1. MgPbC₄N₄S₄ in #82: DFT (PBEsol) relative permittivity εr (electronic contribution, averaged over directions) 3.962, static refractive index n(0) averaged over directions 1.990, double refraction (ne − no) -0.085
2. Sc₂NaCuO₄ in #166, 2:2 superlattice: HSE06 hybrid DFT theoretical energy band gap 1.67 eV
3. Y₂GaSi in #6: HSE12s cell volume per atom 22.9 Å3/atom
4. Mn₂VO₄ in #12: r2SCAN meta-GGA (remark: not the ground state) min. optical phonon freq. at Γ (imag. as negative) 112.9 1/cm
5. Ti₄Co₇Ni in #10, 20 GPa: r2SCAN meta-GGA electronic DOS in a window of about ±0.4 eV centered on the Fermi energy 1.185 states/eV per atom
6. Si₂Sb₂TeSe₅ in #1, 3 GPa: r2SCAN+D3(BJ) cell volume per atom 25.1 Å3/atom
7. SnSiO4 in Cmmm: RPA@r2SCAN E_form -2.30 eV atom⁻¹
8. Ag₂HgGeTe₄ in #121, +1.5% (100) biaxial strain, out-of-plane dimension fixed: PET-OMat-S+D3(BJ) (machine-learned potential) (remark: without LO-TO splitting) top zone-centre optical mode 207 1/cm
9. CaMgGe in P4/nmm: HSE06 hybrid DFT E_form -0.59 eV atom⁻¹
10. Eu2Pd4AsP3 in Amm2: HSEsol magnetic moment per atom 1.37 μ_B/atom
11. Zr₄CN₃ in #47: PET-OMAD-S (machine-learned potential) (remark: without LO-TO splitting) top zone-centre optical mode 585 1/cm
12. cubic In₂O₃, +2.4% equibiaxial strain in (001): evGW0@PBEsol theoretical direct band gap 1.595 eV [experiment: unstrained In2O3 (Ia-3): band gap = 2.7 eV]